Calculated properties

N-vacancy defect near the interface between Al2O3 and Al0.25Ga0.75N(0001), Ga-face (0001) Al0.25Ga0.75N/Al2O3 interface 1, 1.5 Å on the Al0.25Ga0.75N side, bonded to 1 Al + 3 Ga; TASK (remark: one site in one model; the defect moves or rebonds away from this site; not converged with the cell's size; the same calculation in HSE06 missed its lab check); trap energy ET − EV for the +3/+1 transition, with respect to the Al0.25Ga0.75N valence band: 1.16 eV
an N dangling bond (backed by two Al and one Ga) near the interface of Si3N4 on the polar faces of Al0.25Ga0.75N, 1.0 Å into the Al0.25Ga0.75N from interface 2, the N face, (000-1), of Al0.25Ga0.75N against Si3N4; TASK (remark: one site in one model; the same calculation in HSE06 failed its lab check on Si and SiC); trap energy ET − EV for the 0/-1 transition, with respect to the Al0.25Ga0.75N valence band: 0.90 eV
N DB with three Ga back bonds near the SiO2/Al0.25Ga0.75N interfaces on the polar faces, 1.1 Å deep in Al0.25Ga0.75N, interface 2, N-face (000-1) Al0.25Ga0.75N/SiO2; HSE (remark: one site in one model; this method failed its lab check on Si and SiC); trap energy ET − EV for the 0/-1 transition, with respect to the Al0.25Ga0.75N valence band: 1.94 eV